{"compound": "HBr/β-Si₃N₄(101̄0) (3.0 molecules nm⁻² adsorbed on the clean surface)", "system": "A = 1.32 nm² per surface cell", "method": "r2SCAN+rVV10", "remark": "a rebuilt layer, which a real surface needn't reach; from a provisional projection", "mean Br-Si ICOHP (added Br bonded to 1 Si) [eV]": -6.77, "mean Br-Si bond order ICOBI (added Br bonded to 1 Si)": 0.88}